HSE06+D3(BJ) gives an atomically thin sheet of Ti2PSe2 in R-3m (1 layer) a calculated bandgap energy of 0.00 eV.